{"formula": "Zn4AgPd5(110) slab", "sg": "P4/mmm, No. 123", "case": "film thickness 8.2 Å", "xc": "DFT-HSE06", "WF [eV]": 4.4}
{"formula": "InAl5N5As", "sg": "Cm", "xc": "DFT-PBEsol", "cell volume per atom [Å3/atom]": 13}
{"formula": "Ga5P4Sb", "sg": "Cm", "xc": "DFT-r2SCAN", "lattice parameter a [angstrom]": 13.08, "length of lattice vector b [angstrom]": 3.947, "lattice parameter c [angstrom]": 9.673}
{"formula": "ordered Cd0.6Hg0.4S0.8Te0.2", "sg": "Imm2, No. 44", "case": "neutral Te on the Hg site (next to 4 S), 30 atoms per supercell", "xc": "HISS", "computed largest eigenvalue gap in the neighborhood of the Fermi level [eV]": 1.094, "computed gap between the highest occupied and lowest unoccupied levels [eV]": 1.094, "net spin magnetisation per cell [Bohr magnetons]": 2, "largest atomic spin magnetic moment [Bohr magnetons]": 0.757}
{"formula": "wadsleyite (magnesium orthosilicate)", "case": "Ti-on-Mg substitution (site 1 of 3), on 1 of 8 sublattice sites", "xc": "DD-RSH-CAM", "remark": "doubtful", "computed largest eigenvalue gap in the neighborhood of the Fermi level [eV]": 4.740, "expt.": "undoped Mg2SiO4 (forsterite, Pnma): band gap = 8.7 eV (300 K, normal-incidence specular reflectance)"}
{"formula": "VCoO4", "sg": "C2/m, No. 12", "xc": "DFT-HSE06", "computed VBM–CBM gap [eV]": 3.3}
{"formula": "Ni5PdSe8", "sg": "I-4m2, No. 119", "xc": "HISS", "DOS within ~0.4 eV of E_F [states/eV per atom]": 0.393}
{"formula": "Pt2NiGe4", "sg": "R-3m", "case": "(11-20) surface, 3.9 Å film", "xc": "DFT-PBEsol", "DOS within ~0.2 eV of E_F [states/eV per atom]": 0.618}
{"formula": "BaIrO3 (barium iridate)", "sg": "P6_3mc, No. 186", "case": "(10-10) face, film thickness 4.9 Å", "xc": "HSEsol", "remark": "doubtful: it includes the strain energy of another functional's geometry", "surface energy σ [J m-2]": 0.5}
{"formula": "Ag2Au9Pd", "sg": "P4/mmm, No. 123", "xc": "DFT-r2SCAN", "DOS within ~0.4 eV of E_F [states/eV per atom]": 0.283}
{"formula": "AlNiPdHf(11-20) slab", "sg": "P-6m2, No. 187", "case": "film thickness 4.1 Å", "xc": "DFT-r2SCAN", "surface energy σ [J m-2]": 2.0}
{"formula": "MnMg2I6", "case": "freestanding sheet", "xc": "DFT-HSE06", "computed largest eigenvalue gap in the neighborhood of the Fermi level [eV]": 4.026, "computed gap between the highest occupied and lowest unoccupied levels [eV]": 4.026, "largest atomic spin magnetic moment [Bohr magnetons]": 4.547}
{"formula": "AlAsSiS", "sg": "P3m1, No. 156", "case": "freestanding sheet, 1-layer slab", "xc": "HSE06+D3", "remark": "doubtful", "E_vac − E_VBM [eV]": 6.2}
{"formula": "VHf2C3", "sg": "P-3m1, No. 164", "case": "N-on-C substitution (next to 3 Hf and 3 V), on 1 of 12 sublattice sites", "xc": "LAK", "DOS within ~0.4 eV of E_F [states/eV per atom]": 0.317}
{"formula": "Zn4Mg2S5N", "sg": "Cm, No. 8", "case": "middle pair", "xc": "DFT-PBEsol", "pair association energy (negative favors association) [eV]": -0.190}
{"formula": "chalcopyrite CdGeAs2", "sg": "I-42d", "case": "Cr substituting for Ge, 12.5% Cr", "xc": "DFT-r2SCAN", "net spin magnetisation per cell [Bohr magnetons]": 2, "largest atomic spin magnetic moment [Bohr magnetons]": 2.772}